HSEsol gives Mg8Hg8Zn16Se31S (Cm) a heat of formation of -0.85 eV/atom. r²SCAN predicts that Fe3Ti5 (#229) has a mean formation energy of a set of vacancies of 1.29 eV. r²SCAN gives the PtSrSi(210) surface (#198) a surface energy σ of 1.16 J/m². r²SCAN gives Mg3Rh3Sb (R-3m) a heat of formation of -0.57 eV/atom. r²SCAN+rVV10 gives SnGa4O8 (#12) a density ρ of 5.86 g/cm³, an energy relative to competing phases of 17 meV atom⁻¹ and a cohesive energy of 5.04 eV/atom. r²SCAN predicts that CrYOSe2 (#12) has a heat of formation of -2.09 eV/atom. r²SCAN predicts that the AlYb3O(110) surface (#221) has an E_vac − EF of 2.48 eV. r²SCAN predicts that InNbNi2 (#225) has a cell volume per atom of 14.5 Å³/atom. r²SCAN predicts that PrRbB12 (#225) has a cell volume per atom of 10.6 Å³/atom. r²SCAN predicts that W2CuErO8 (#13) has an elongation of the equilibrium crystal shape of 1.366, a Wulff shape flatness of 1.2, a proportion of the equilibrium particle surface occupied by the dominant facet type of 29 %, an average surface energy γ_avg of the Wulff particle of 0.62 J/m², a formation energy ΔEf for a 5 nm crystallite of -2.416 eV/atom and an ECS sphericity of 0.88. r²SCAN gives AlInZnO4 (#63) a density ρ of 5.59 g/cm³, an energy relative to competing phases of 92 meV atom⁻¹ and a cohesive energy of 4.94 eV/atom. r²SCAN+rVV10 predicts that L12 Zn3Nb (#221) has a heat of formation of -0.21 eV/atom.